Simulation summary

When the Langmuir–Hinshelwood step HI* + O* → OH* + I* on Al/Sc-terminated Al₃Sc(111) is calculated with optB88-vdW//rev-vdW-DF2 (remark: the same calculation in rev-vdW-DF2 missed its lab check), the activation barrier from reactants adsorbed at infinite separation is 0.20 eV. When the fcc-Al(111)/CsCl-structured NiAl(110) heterointerface (layers listed bottom to top, 10:6 commensurate supercell, up to 0.7% strain, close-packed directions misaligned by 19° between successive crystals) is calculated with r²SCAN (remark: this method missed its lab check; an idealized interface), the work of adhesion between bottom Al and top NiAl is 2.24 J/m^2. When a ferroelectric orthorhombic (Pca2_1) Hf₀.₅Zr₀.₅O₂ (001) film sandwiched between short-circuited LaO-terminated LaNiO₃(001) electrodes (8 cation planes thick, ordered alloy, cubic perovskite LaNiO3 strained to fit the film, abrupt single-domain model, polarization counted from cubic fluorite) is calculated with r2SCAN+rVV10 (remark: not checked against measurements; the electrode is strained by up to 6.2%; an electrode reconstructed), the out-of-plane zero-field polarization of the structure at the film center, relative to cubic fluorite is 52.4 μC cm⁻², the D at the film center is 51.5 μC cm⁻² and the strain normal to the interface at the film's mid-thickness, taking bulk with the same in-plane lattice as zero is 0.1 %. When an O atom (bonded to 4 In; 3.98 Å from the defect) at an O vacancy holding two H (charge +2; as one H on metal and a hydroxyl; the missing O was bonded to 4 In; nearest metals In at 1.9 Å, In at 2.2 Å, In at 2.3 Å, In at 2.5 Å and In at 3.7 Å) in In₂O₃ (amorphous) is calculated with r²SCAN (remark: such values missed their lab check; a learned potential made the glass), the nuclear quadrupole coupling constant C_Q of ¹⁷O is 2.02 MHz and the EFG tensor asymmetry is 0.24. When the gas-phase dissociation AlMe3(py)⁻ → AlMe2(py)⁻ + CH3 (py: pyridine) is calculated with ωB97M-V//ωB97X-D3(BJ) (remark: not checked against measurements; a ground state's spin is unsure; spin-contaminated), the ΔE of dissociation at 0 K is 3.68 eV. When SiI₃OC(CH₃)(CHC(CH₃)(O))* → acac* + SiI₃* on Ni/Si-terminated NiSi(111) (acac: acetylacetonate) is calculated with rev-vdW-DF2 (remark: not checked against measurements; a lower, chelated state may have been missed), the reaction energy with each species adsorbed separately is -1.19 eV. When a C atom (in C4H10AlO; bonded to 3 H and Al, and to Al of the surface) of reacted AlMe2(OiPr) (split into C4H10AlO (on Al and O) and CH3 (on Al)) on bare α-Al2O3(0001) (coverage 0.73 per nm²) is calculated with HSE06 ΔSCF on r2SCAN+rVV10 geometries (remark: its lab check passed, but had no case like this; other products may be lower), the C 1s BE (vs. E_vac of the adsorbate-free surface, one-point calibration to experiment) is 289.79 eV. When Rh(111) with adsorbed cyclo-C(C)CCHCHCH is calculated with rev-vdW-DF2, the closest C(ads)–Rh(surf) contact is 1.97 Å, the longest C-C bond length in the adsorbate is 1.48 Å and the d_C–H of the adsorbed species is 1.09 Å.